Simulation summary

compound & symmetry & system & method & result \\
\hline
HfGeSiN$_{4}$ & P2$_{1}$/m, no. 11 & - & PET-MAD-S 1.6 (machine-learned potential) & highest Γ-point phonon frequency of the simulation cell 982.9 cm⁻¹ \\
tungsten carbide & Fm-3m, no. 225 & - & PET-OMAD-S (machine-learned potential) & highest Γ-point phonon frequency of the simulation cell 565.2 cm⁻¹ \\
SnGeSi$_{4}$O$_{12}$ & C222, no. 21 & - & PBEsol & highest Γ-point phonon frequency of the simulation cell 1221 cm⁻¹ \\
Mg$_{5}$ZnS$_{6}$ & P31m, no. 157 & - & PBEsol & highest Γ-point phonon frequency of the simulation cell 355.6 cm⁻¹; energy relative to the composition-weighted average of ZnS and MgS in their P63mc forms 6.121 meV/atom \\
MgZn3O4 & Pm-3m & - & vdW-DF-cx & highest Γ-point phonon frequency of the simulation cell 470.9 cm⁻¹; energy relative to the composition-weighted average of MgO and ZnO in their Fm-3m forms -9.313 meV/atom \\
K2WBr3Cl3 & Fmm2 & - & SevenNet-l3i5 (machine-learned potential) & highest Γ-point phonon frequency of the simulation cell 298.6 cm⁻¹ \\
CuAgCl2 & P-4m2 & - & PET-OMAD-S (machine-learned potential) & highest Γ-point phonon frequency of the simulation cell 245.2 cm⁻¹ \\
Ba$_{3}$Sr$_{2}$CdO$_{6}$ & Pmmm, no. 47 & - & SevenNet-l3i5 (machine-learned potential) & highest Γ-point phonon frequency of the simulation cell 413.1 cm⁻¹ \\
Zn4Se3S & P-43m & - & Stillinger-Weber (force field) & highest Γ-point phonon frequency of the simulation cell 422.7 cm⁻¹; energy relative to the composition-weighted average of ZnS and ZnSe in their F-43m forms 5.828 meV/atom \\
Ca2HgSn & I4/mmm & - & PET-MAD-S 1.6 (machine-learned potential) & highest Γ-point phonon frequency of the simulation cell 222.6 cm⁻¹ \\
BaSrTiSnO$_{6}$ & I-4, no. 82 & - & PBEsol & highest Γ-point phonon frequency of the simulation cell 769.0 cm⁻¹ \\
fluorite-type MgF2 & Fm-3m & - & PBEsol & highest Γ-point phonon frequency of the simulation cell 472.4 cm⁻¹ \\
Cs$_{2}$KGaCl$_{6}$ & F-43m, no. 216 & - & PBEsol & highest Γ-point phonon frequency of the simulation cell 307.1 cm⁻¹ \\
YInN$_{2}$ & P4/mmm, no. 123 & - & r2SCAN & highest Γ-point phonon frequency of the simulation cell 481.2 cm⁻¹; energy relative to the composition-weighted average of YN and InN in their Fm-3m forms 39.44 meV/atom \\
ordered AgBr$_{0.5}$Cl$_{0.5}$ & P4/mmm, no. 123 & - & PBE & highest Γ-point phonon frequency of the simulation cell 141.8 cm⁻¹; energy relative to the composition-weighted average of AgCl and AgBr in their Fm-3m forms 4.332 meV/atom \\
ordered Al$_{0.5}$Ga$_{0.5}$Sb & P-4m2, no. 115 & - & SevenNet-l3i5 (machine-learned potential) & highest Γ-point phonon frequency of the simulation cell 269.9 cm⁻¹; energy relative to the composition-weighted average of GaSb and AlSb in their F-43m forms 0.530 meV/atom \\
BaGa$_{3}$Au$_{2}$ & P-3m1, no. 164 & - & PET-OMAD-S (machine-learned potential) & highest Γ-point phonon frequency of the simulation cell 163.0 cm⁻¹ \\
ordered ZnTe$_{0.5}$Se$_{0.5}$ & P-4m2, no. 115 & - & Stillinger-Weber (force field) & highest Γ-point phonon frequency of the simulation cell 313.6 cm⁻¹ \\
Ti$_{2}$SnO$_{6}$ & C222, no. 21 & - & PBE & highest Γ-point phonon frequency of the simulation cell 936.7 cm⁻¹ \\
indium monoselenide & Pnnm, no. 58 & - & PBEsol & highest Γ-point phonon frequency of the simulation cell 223.0 cm⁻¹ \\
InBiBr$_{6}$ & - & sheet & PET-OMAD-S (machine-learned potential) & highest Γ-point phonon frequency of the simulation cell 198.5 cm⁻¹ \\
Ac$_{4}$O$_{4}$Br$_{3}$Cl & I4mm, no. 107 & - & MACE-MPA-0+D3(BJ) (machine-learned potential) & highest Γ-point phonon frequency of the simulation cell 485.6 cm⁻¹; energy relative to the composition-weighted average of AcOCl and AcOBr in their P4/nmm forms 5.01 meV/atom \\
CaMgF$_{4}$ & P4/mmm, no. 123 & - & PBEsol & highest Γ-point phonon frequency of the simulation cell 445.6 cm⁻¹ \\
Cs$_{3}$RbCl$_{2}$Br$_{2}$ & I4/mmm, no. 139 & - & PBE & highest Γ-point phonon frequency of the simulation cell 88.89 cm⁻¹; energy relative to the composition-weighted average of Cs$_{2}$ClBr and Rb$_{2}$ClBr in their P4/mmm forms 3.068 meV/atom \\
ordered Al$_{0.5}$Ga$_{0.5}$As & P3m1, no. 156 & - & PET-OMAD-S+D3(BJ) (machine-learned potential) & highest Γ-point phonon frequency of the simulation cell 361.7 cm⁻¹ \\
NbSTe & R3m & - & PBE+D3(BJ) & highest Γ-point phonon frequency of the simulation cell 348.6 cm⁻¹ \\
SnPb3Se2Te2 & I4/mmm & - & LDA & highest Γ-point phonon frequency of the simulation cell 116.3 cm⁻¹ \\
AlIn$_{2}$Ga$_{3}$As$_{6}$ & P31m, no. 157 & - & r2SCAN & highest Γ-point phonon frequency of the simulation cell 362.5 cm⁻¹; energy relative to the composition-weighted average of InGaAs$_{2}$ and AlGaAs$_{2}$ in their P3m1 forms -5.254 meV/atom \\
K$_{3}$NaTeSeO$_{8}$ & P3m1, no. 156 & - & MACE-MPA-0 (machine-learned potential) & highest Γ-point phonon frequency of the simulation cell 827.3 cm⁻¹ \\
ordered Al$_{0.75}$Ga$_{0.25}$P & P-43m, no. 215 & - & LDA & highest Γ-point phonon frequency of the simulation cell 443.8 cm⁻¹; energy relative to the composition-weighted average of GaP and AlP in their F-43m forms 2.339 meV/atom \\
aluminum nitride & - & sheet & PBEsol & highest Γ-point phonon frequency of the simulation cell 875.2 cm⁻¹ \\
TlAlSe2 & I4/mcm & - & r2SCAN & highest Γ-point phonon frequency of the simulation cell 406.1 cm⁻¹ \\